Simulation summary

We ran r²SCAN+rVV10 on the (010) surface plane of orthorhombic ZnBr₂ (zinc(II) bromide) (space group Ibam, #72) and found that its ionization potential (IP) is 7.36 eV.

We ran DFT-r2SCAN on rhombohedral Ba₄Bi₂O₁₂PbSn (space group R-3, #148) and found that its ρ is 7.81 g/cm3, its E_coh per atom is 4.72 eV per atom and its N(EF) is 0.105 per eV per atom.

When rhombohedral B₄NZr₃ (space group R-3m, #166) is calculated with DFT-r2SCAN, the ρ is 6.39 g/cm3, the energy relative to competing phases is 34 meV atom⁻¹ and the N(EF) is 0.20 per eV per atom.

When orthorhombic BaS₄SnZn (space group Ama2, #40) is calculated with r²SCAN+rVV10, the bulk modulus B0 is 39 GPa.